formula & symmetry & system & functional & remark & result & expt. \\
\hline
trigonal GaAl$_2$N$_3$ & P3m1 & neutral missing aluminum atom (VAl) (site 1 of 4), 48-atom host supercell & PBEsol & - & net spin magnetisation per cell 3 Bohr magnetons; maximum spin magnetic moment on a single atom 0.476 Bohr magnetons & - \\
(100) monoclinic ZrO$_2$ surface & C2/m & slab thickness = 12.6 Å & PBEsol & - & surface energy γ 0.9 J/m² & ZrO2 (monoclinic, P21/c): mean surface energy = 3.4 J/m² (surface enthalpy, anhydrous surface, averaged over facets, calorimetry on nanoparticles) \\
AlGa$_5$Se$_6$ & - & neutral selenium-on-gallium antisite defect (SeGa) (site 3 of 3) in a sheet, 36-atom host supercell & vdW-DF-cx & doubtful & ionization potential (IP) 5.2 eV & - \\
rock-salt ScP & Fm-3m & neutral Sc interstitial, 32-atom cell & PBEsol & - & largest host-atom relaxation distance 0.371 Å & - \\
rhombohedral InAl$_3$O$_6$ & R3 & neutral missing oxygen atom (VO) (3-fold site), vs. pure elements, 40 atoms/cell & SevenNet-0 (machine-learned potential) & - & energy of formation 6.4 eV & - \\
NbTe4W & P-6m2, No. 187 & point defect Te_Nb^0, 24-atom simulation cell, with respect to the elemental phases & BLYP & doubtful: it includes the strain energy of another functional's geometry & energy of formation 3.9 eV & - \\
(100) tetragonal HfO$_2$ surface & - & slab thickness = 21.6 Å & PBE & - & mean nearest-neighbour (NN) spacing 2.044 Å; z$_{max}$ − z$_{min}$ of the slab's atomic positions 20.56 Å; minimum interatomic distance 2.006 Å & - \\
monoclinic HfZrS$_4$ & C2/m & ultrathin sheet, 2L & r2SCAN+D3(BJ) & - & cleavage energy E$_{cl}$ 0.4 J/m² & - \\